First-principles data

diamond-cubic Ge (Fd-3m, no. 227), (Bi_Ge + Bi_Ge) complex, using measured cell parameters, net charge 0 | DFT (r2SCAN) (remark: such values missed their lab check; one k-point can split like atoms by about 0.3 eV) | initial-state chemical shift of the Ge 2p binding energy with respect to the defect-free host, averaged over 3 atoms located 2.9 Å from the center of the defect -0.12 eV | initial-state chemical shift of the Ge 2p binding energy with respect to the defect-free host, averaged over 3 atoms located 3.9 Å from the center of the defect -0.03 eV | initial-state chemical shift of the Ge 2p binding energy with respect to the defect-free host, averaged over 3 atoms located 4.4 Å from the center of the defect -0.03 eV | initial-state chemical shift of the Ge 2p binding energy with respect to the defect-free host, averaged over 2 atoms located 4.6 Å from the center of the defect 0.01 eV | initial-state chemical shift of the Ge 2p binding energy with respect to the defect-free host, averaged over 2 atoms located 4.8 Å from the center of the defect 0.08 eV | initial-state chemical shift of the Ge 2p binding energy with respect to the defect-free host, averaged over 3 atoms located 4.9 Å from the center of the defect 0.08 eV